Calculated properties

Within HSE06 on r²SCAN geometries, an O atom (bonded to 1 In, 1 Ga and 2 Zn; 3.13 Å from the defect) at an O vacancy (charge +2; the missing O was bonded to 3 In and 1 Zn; nearest metals In at 1.8 Å, Zn at 2.2 Å, In at 2.4 Å, In at 2.6 Å and Zn at 3.3 Å) in amorphous InGaZnO4 quenched at 270 K/ps (remark: such values missed their lab check; a learned potential made the glass; includes a lasting rearrangement of the glass) is found to have a ¹⁷O C_Q of -1.31 MHz.